Computed values

Q: What does SevenNet-0 (machine-learned potential) give for NbV2Ge6 in C222, no. 21 (-1.5% biaxial strain in the (010) plane)?
A: The volume is 15.4 Å³ per atom.

Task: estimate the HSE result for Pd5NiGe4 in Pm, no. 6.
Answer: volume 15.4 Å³ per atom

Q: What does vdW-DF2 give for Ag2AlBO4 in I-4?
A: The volume is 11.9 Å³ per atom.

Task: estimate the r²SCAN result for Mg2Sc6O in Fm-3m, no. 225 (at 4.5 GPa).
Answer: volume 19.7 Å³ per atom

Task: estimate the r²SCAN result for FeRh2Ga3 in P4/mmm, no. 123.
Answer: volume 12.9 Å³ per atom

Q: What does GGA-PBEsol give for V5PtC2 in Immm, no. 71?
A: The volume is 11.2 Å³ per atom.

Q: What does r²SCAN give for La9Co2NiBi3 in P-3m1, no. 164 (+1.2% uniaxial strain along [1-100])?
A: The volume is 30.8 Å³ per atom.

Q: What does r2SCAN+rVV10 give for TaNb2WS8 in Imm2, no. 44?
A: The volume is 19.0 Å³ per atom.

Q: What does GGA-PBEsol give for HfRu2Cu in P4/mmm (at 8 GPa)?
A: The volume is 13.9 Å³ per atom.

Task: estimate the PET-MAD-S 1.6+D3(BJ) (machine-learned potential) result for NaGaCr2O8 in C2/m, no. 12 (+1.2% biaxial strain in the (100) plane).
Answer: volume 13.0 Å³ per atom

Q: What does HSE give for CuBSSe in Cc, no. 9 (-0.8% biaxial strain in the (100) plane)?
A: The volume is 15.3 Å³ per atom.

Q: What does r2SCAN+D3(BJ) give for titanium triselenide (TiSe3) in Cmcm, no. 63 (-2.4% biaxial strain in the (010) plane)?
A: The volume is 21.0 Å³ per atom.